Simulation summary

r2SCAN+rVV10 predicts that AgScTe2 (R-3m) has an electron effective mass in the ab plane of 0.88 m_0 and a conduction-band effective mass along c of 0.68 m_0.

r2SCAN+U predicts that BiFeO3 (R3m) has an electron effective mass in the ab plane of 2.0 m_0 and a conduction-band effective mass along c of 2.7 m_0.

r2SCAN+rVV10 gives C18H20N4O8 (P-1) a conduction-band effective mass at 9° from [110] of 2.5 m_0 and a conduction-band effective mass at 6° from [1−10] of 14 m_0.

r2SCAN+rVV10 gives BeGeBr4 (Cmcm) an electron m* (∥ a) of 0.21 m_0, a conduction-band effective mass along c of 1.3 m_0 and an electron effective mass along b of 8.5 m_0.

r2SCAN+U predicts that BaFe4O7 (P63/m) has an electron effective mass in the ab plane of 3.3 m_0 and a conduction-band effective mass along c of 41 m_0.

r2SCAN meta-GGA predicts that Ca2PbCuF8 (calcium lead copper fluoride) (P-1) has a conduction-band effective mass at 8° from [1−10] of 9.8 m_0 and an electron m* at 6° relative to the a–b plane normal of 16 m_0.

r2SCAN meta-GGA predicts that RbTbSe2O8 (P-3) has an electron effective mass in the ab plane of 0.59 m_0 and a conduction-band effective mass along c of 0.67 m_0.

r2SCAN+U gives MnSn2F11 (manganese tin fluoride) (C2) an electron mass 11° off the c-axis of 1.4 m_0, an electron mass in a direction 11° away from the perpendicular to the b–c plane of 1.6 m_0 and an electron effective mass along b of 2.3 m_0.

r2SCAN+rVV10 predicts that C6H6Au2N4Sn (C2/c) has a conduction-band effective mass along c of 0.22 m_0, an electron effective mass along b of 2.8 m_0 and an electron effective mass perpendicular to the bc plane of 18 m_0.

r2SCAN meta-GGA predicts that Sr2MnZrS5 (Cmc21) has an electron m* (∥ a) of 0.28 m_0, a conduction-band effective mass along c of 1.3 m_0 and an electron effective mass along b of 8.8 m_0.

r2SCAN meta-GGA predicts that Pb2ZrTiO6 (I4mm) has an electron effective mass in the ab plane of 0.68 m_0 and a conduction-band effective mass along c of 36 m_0.

r2SCAN+rVV10 predicts that Sr2OBrCl (C2/m) has an electron effective mass along b of 0.39 m_0, an electron mass in a direction 15° away from the perpendicular to the b–c plane of 1.1 m_0 and an electron mass 15° off the c-axis of 1.1 m_0.

r2SCAN meta-GGA predicts that SrCuInP2 (C2/m) has a conduction-band effective mass at 11° from the a axis of 0.26 m_0, an electron effective mass along b of 0.47 m_0 and an electron m* at 11° relative to the a–b plane normal of 0.69 m_0.

r2SCAN+U predicts that ZnCoCm2O6 (R-3) has an electron effective mass in the ab plane of 1.8 m_0 and a conduction-band effective mass along c of 2.7 m_0.

r2SCAN meta-GGA predicts that AgCuF3 (silver copper fluoride) (C2/c) has an electron effective mass perpendicular to the bc plane of 2.4 m_0, an electron effective mass along b of 11 m_0 and a conduction-band effective mass along c of 12 m_0.

r2SCAN+rVV10 gives SrCu2F8 (strontium copper fluoride) (C2/m) an electron effective mass perpendicular to the bc plane of 2.1 m_0, an electron effective mass along b of 2.2 m_0 and a conduction-band effective mass along c of 8.4 m_0.